First-principles data

| compound | system | functional | remark | ground-state Bader charge of Cl [e] | QTAIM charge of Cl in the presence of the core hole, including the hole's charge [e] | extra electrons in the adsorbate's Bader volumes with the core hole relative to the ground state (overestimate of charge transfer) | spread of initial-state Cl 2p3/2 binding-energy shifts over like sites (maximum minus minimum) [eV] |
|---|---|---|---|---|---|---|---|
| (10-10) surface of GaN with one NH2 group bound to each outermost gallium atom and one hydrogen atom to each outermost nitrogen atom | Cl atom (in Cl3Hf; bonded to Hf; accepting an H bond from N; one of 3 alike) of the adsorbed product of the step N-H* + HfCl4 → N-HfCl3* + HCl, coverage 1.01 × 10¹⁴ cm⁻² | r2SCAN on r2SCAN+rVV10 geometries | the product may have lower forms | -0.70 | 0.03 | 0.18 | 0.21 |